Simulation summary

r2SCAN+rVV10 gives CsCuS (#63) a mass density of 3.88 g/cm3 and an energy of cohesion of 3.55 eV atom⁻¹.
r2SCAN+rVV10 predicts that Ag2HgSnTe4 (I-4) has a mass density of 6.51 g/cm3, a decomposition energy (negative if stable) of 16 meV per atom and an energy of cohesion of 2.71 eV atom⁻¹.
DFT (r2SCAN) gives Ba3Al2Ge2 (Immm) a mass density of 4.51 g/cm3, a decomposition energy (negative if stable) of -25 meV per atom, an energy of cohesion of 3.59 eV atom⁻¹ and a DOS at the Fermi level of 0.37 per eV per atom.
DFT (r2SCAN) predicts that SrAl₂As₂ (#166) has a mass density of 3.90 g/cm3, a decomposition energy (negative if stable) of 48 meV per atom and an energy of cohesion of 3.76 eV atom⁻¹.